Computed values

- Si11C (P3m1): HSE calculated band gap 0.00 eV